## N_O defect in a-In-Zn-O (In/Zn = 2/1), in place of an O atom that was bonded to four In atoms at 2.07, 2.15, 2.23 and 2.52 Å
HSE06 (relaxed in HSE06) results
remark: a learned potential made the glass; not checked against measurements, and a related check on crystals missed; the RPA puts such levels lower in energy; one site in one model
(+/-) charge transition level below the CBM: 0.20 eV

## F on O's site in amorphous InGaZnO4 (cooled at 3 K/ps), at an O site originally bonded to Ga at 1.82 Å, Zn at 1.91 Å, In at 2.07 Å
HISS results
remark: a learned potential made the glass; not checked against measurements; one site in one model; the ion has left its site, so it's more like an interstitial near a neutral vacancy; includes a lasting rearrangement of the glass
(+/-) charge transition level below the CBM: -0.19 eV